tetragonal MnFe6Co [P4/mmm] (biaxially strained by -0.5% in the (001) plane) was studied in PET-OMat-S (machine-learned potential), where its V/N equals 11 Å3/atom.
Y2TaNbO8 [P2] was studied in DFT (PBEsol), where its harmonic average of the effective mass of holes over crystal directions equals 1.761 m0.